First-principles data

| Formula | Symmetry | Case | Theory | Electron effective mass [electron masses] |
|---|---|---|---|---|
| Cd3Zn3S5Se | P3m1 | - | DFT-LDA | 0.12 |
| Mo2SeTe3 | P3m1 | +1.5% (0001) biaxial strain | DFT-LDA | 0.80 |